DFT results

Hf2NbC3 (space group P-3m1), +1.6% uniaxial strain along [0001], other dimensions held by r2SCAN meta-GGA => avg. NN distance rNN 2.295 Å, distance from niobium to the closest atom in its first coordination shell 2.276 Å, distance from niobium to the furthest atom in its first coordination sphere 2.276 Å
Mg2Cd2ZnSe5 (space group #44), on the lattice of Mg2Cd2ZnS5 by r2SCAN meta-GGA => avg. NN distance rNN 2.440 Å, average of the 4 shortest interatomic distances from the Se site 2.466 Å
ZnCd2Al3Bi3Se3 (space group #8), on the lattice of ZnCd2Al3Bi3Te3 by r2SCAN meta-GGA => avg. NN distance rNN 2.637 Å, average of the 4 shortest interatomic distances from the Se site 2.710 Å
Y2In2GaN5 (space group #166), -2.25% biaxial strain in the (10-10) plane, other dimensions held by HSE06 hybrid DFT => avg. NN distance rNN 2.267 Å, distance from nitrogen to the closest atom in its first coordination shell 2.182 Å, distance from nitrogen to the furthest atom in its first coordination sphere 2.340 Å
NbPtSi2 (space group #129), on the lattice of NbNiSi2 by r2SCAN meta-GGA => avg. NN distance rNN 2.511 Å, average of the 8 shortest interatomic distances from the Pt site 2.490 Å
V2Au (space group #12), -2.4% uniaxial strain along [001], other dimensions held by r2SCAN meta-GGA => avg. NN distance rNN 2.535 Å, distance from gold to the closest atom in its first coordination shell 2.700 Å, distance from gold to the furthest atom in its first coordination sphere 3.223 Å
ZnMg3S3Se (space group #160), +1.5% biaxial strain in the (11-20) plane, other dimensions held by r2SCAN meta-GGA => avg. NN distance rNN 2.445 Å, distance from selenium to the closest atom in its first coordination shell 2.536 Å, distance from selenium to the furthest atom in its first coordination sphere 2.602 Å
LiSnAs (space group #156) by r²SCAN+rVV10 (remark: doubtful: two programs disagree under rev-vdW-DF2) => avg. NN distance rNN 2.687 Å
Au2HgGeTe4 (space group #121), +1% uniaxial strain along [100], other dimensions held by r2SCAN meta-GGA => avg. NN distance rNN 2.709 Å, distance from tellurium to the closest atom in its first coordination shell 2.664 Å, distance from tellurium to the furthest atom in its first coordination sphere 2.893 Å
Ba3SrNb2O9 (space group #164), +3% uniaxial strain along [11-20], other dimensions held by r2SCAN meta-GGA => avg. NN distance rNN 2.174 Å, distance from strontium to the closest atom in its first coordination shell 2.399 Å, distance from strontium to the furthest atom in its first coordination sphere 2.437 Å
SrAgPO4 (space group I-4), on the lattice of CaAgPO4 by r2SCAN meta-GGA => avg. NN distance rNN 1.758 Å, average of the 4 shortest interatomic distances from the Sr site 2.360 Å
Sr6Bi3IBr2 (space group #12), +4.5% biaxial strain in the (001) plane, other dimensions held by HSE06 hybrid DFT => avg. NN distance rNN 3.424 Å, distance from strontium to the closest atom in its first coordination shell 3.343 Å, distance from strontium to the furthest atom in its first coordination sphere 3.697 Å